Simulation summary

CaZrZnGa in F-43m by PBEsol → density of states within about 0.2 eV of the Fermi energy 0.783 states/eV per atom, mean Fermi velocity ⟨vF⟩ 3.297 10⁵ m/s, G_Hill 39.19 GPa, modulus of elasticity (Hill average) 99.89 GPa, C11 102.8 GPa, C12 59.29 GPa
LiO8 in Cm, +3% shear deformation between [010] and [100] by r2SCAN → density of states within about 0.2 eV of the Fermi energy 0.282 states/eV per atom, E_strain 0.746 meV per atom, τ 0.914 GPa
Cu2In in Fd-3m by WC (remark: doubtful: the average over energy may be far from the value at the Fermi level itself, and can even change the other way) → density of states within about 0.2 eV of the Fermi energy 0.240 states/eV per atom
MoIr in P4/mmm, on the lattice of VIr by HSE06 → density of states within about 0.2 eV of the Fermi energy 0.324 states/eV per atom, mean Fermi velocity ⟨vF⟩ 10.23 10⁵ m/s
LaAu4 in I4/mmm by PBEsol → density of states within about 0.2 eV of the Fermi energy 0.364 states/eV per atom, G_Hill 20.34 GPa, modulus of elasticity (Hill average) 57.63 GPa, C11 159.3 GPa, C12 112.7 GPa, C13 86.59 GPa
MgTaNi2 in Fm-3m, lattice fixed to that of MgTaRu2 by r2SCAN → density of states within about 0.2 eV of the Fermi energy 0.876 states/eV per atom, mean Fermi velocity ⟨vF⟩ 3.320 10⁵ m/s, maximum spin magnetic moment on a single atom 0.001 μ_B
CaNi2InZn2 in P-3m1, on the lattice of CaNi2AgZn2 by PBEsol → density of states within about 0.2 eV of the Fermi energy 0.402 states/eV per atom
Ti4W in R-3m by optB88-vdW → density of states within about 0.2 eV of the Fermi energy 1.310 states/eV per atom
Zr3Cu4Ge2 in P-62m by PBEsol → density of states within about 0.2 eV of the Fermi energy 0.363 states/eV per atom
Pd5AlGe in P4/mmm by LDA → density of states within about 0.2 eV of the Fermi energy 0.351 states/eV per atom
Pd2AgZn in P4/mmm, lattice fixed to that of Au2AgZn by HSE06 → density of states within about 0.2 eV of the Fermi energy 0.206 states/eV per atom
ScRuCo2C in P4/mmm, +1% (001) biaxial strain by optB88-vdW → density of states within about 0.2 eV of the Fermi energy 0.435 states/eV per atom, spin polarization around the Fermi energy -49.49 %, maximum spin magnetic moment on a single atom 0.546 μ_B, E_strain 3.247 meV per atom, mean in-plane stress (negative in compression) 4.351 GPa
Ba2Ag in I4/mcm, lattice fixed to that of Ca2Ag by r2SCAN → density of states within about 0.2 eV of the Fermi energy 0.893 states/eV per atom, direction-averaged Drude plasma frequency 3.611 eV, basal-plane Drude plasma energy ħω_p 3.640 eV, free-carrier plasma energy in the c direction 3.551 eV, direction-averaged resistivity scaling figure of merit (ρ0λ) 17.18 10⁻¹⁶ Ω m², in-plane ρ0 × λ (⊥ c) 17.35 10⁻¹⁶ Ω m²
VRu in P4/mmm by PBEsol → density of states within about 0.2 eV of the Fermi energy 1.595 states/eV per atom, mean Fermi velocity ⟨vF⟩ 3.052 10⁵ m/s
Ba2ScZrO6 in Fm-3m by r2SCAN → density of states within about 0.2 eV of the Fermi energy 0.703 states/eV per atom
Ti4PtZn in P4/mmm by PBEsol → density of states within about 0.2 eV of the Fermi energy 0.715 states/eV per atom, G_Hill 64.03 GPa, modulus of elasticity (Hill average) 167.3 GPa, C11 207.5 GPa, C12 120.7 GPa, C13 123.0 GPa